When an isolated neutral Se–Sb atom pair (lowest-energy state found, with respect to the isolated atoms) is calculated with scalar-relativistic MP2 (remark: not checked against measurements), the E_int at R = 1.3 Å is 55.09 eV, the E_int at R = 1.4 Å is 35.83 eV, the E_int at R = 1.5 Å is 22.63 eV, the E_int at R = 1.6 Å is 13.55 eV, the E_int at R = 1.8 Å is 3.188 eV and the E_int at R = 2 Å is -1.239 eV.

We ran scalar-relativistic CCSD(T) on an isolated pair of neutral K and Br atoms (lowest electronic state found, relative to the separate atoms) (remark: not checked against measurements) and found that its E_int at R = 0.4 Å is 2394.8 eV, its E_int at R = 0.45 Å is 1731.2 eV, its E_int at R = 0.5 Å is 1249.6 eV, its E_int at R = 0.6 Å is 705.5 eV, its E_int at R = 0.7 Å is 437.6 eV and its E_int at R = 0.8 Å is 287.3 eV.

We ran scalar-relativistic Hartree-Fock on an isolated neutral He–V atom pair (lowest-energy state found, with respect to the isolated atoms) (remark: not checked against measurements) and found that its E_int at R = 0.6 Å is 77.34 eV, its E_int at R = 0.7 Å is 49.41 eV, its E_int at R = 0.8 Å is 32.61 eV, its E_int at R = 0.9 Å is 21.59 eV, its E_int at R = 1 Å is 14.18 eV and its E_int at R = 1.1 Å is 9.279 eV.

When an isolated pair of neutral S and Lu atoms (lowest electronic state found, relative to the separate atoms) is calculated with scalar-relativistic ωB97M-V (remark: not checked against measurements), the E_int at R = 1.2 Å is 49.98 eV, the E_int at R = 1.3 Å is 32.03 eV, the E_int at R = 1.4 Å is 20.16 eV, the E_int at R = 1.5 Å is 11.92 eV, the E_int at R = 1.6 Å is 5.999 eV and the E_int at R = 1.8 Å is -1.056 eV.

When an isolated neutral S–Sb atom pair (lowest-energy state found, with respect to the isolated atoms) is calculated with scalar-relativistic ωB97M-V (remark: not checked against measurements), the E_int at R = 0.25 Å is 8599.1 eV, the E_int at R = 0.3 Å is 5744.4 eV, the E_int at R = 0.35 Å is 3941.1 eV, the E_int at R = 0.4 Å is 2766.0 eV, the E_int at R = 0.45 Å is 2003.7 eV and the E_int at R = 0.5 Å is 1494.5 eV.

We ran scalar-relativistic r²SCAN on an isolated pair of neutral Sn and Ir atoms (lowest electronic state found, relative to the separate atoms) (remark: not checked against measurements) and found that its E_int at R = 0.4 Å is 8399.9 eV, its E_int at R = 0.45 Å is 5831.9 eV, its E_int at R = 0.5 Å is 4182.7 eV, its E_int at R = 0.6 Å is 2307.3 eV, its E_int at R = 0.7 Å is 1324.3 eV and its E_int at R = 0.8 Å is 780.1 eV.

We ran scalar-relativistic LDA on an isolated neutral P–Xe atom pair (lowest-energy state found, with respect to the isolated atoms) (remark: not checked against measurements) and found that its E_int at R = 3.25 Å is -0.045 eV, its E_int at R = 3.5 Å is -0.077 eV and its E_int at R = 3.75 Å is -0.074 eV.

We ran scalar-relativistic CCSD(T) on an isolated neutral Ga–W atom pair (lowest-energy state found, with respect to the isolated atoms) (remark: not checked against measurements; lacks spin-orbit coupling, which matters here) and found that its E_int at R = 1.8 Å is 4.113 eV, its E_int at R = 2 Å is 0.591 eV, its E_int at R = 2.2 Å is -1.251 eV and its E_int at R = 2.4 Å is -2.012 eV.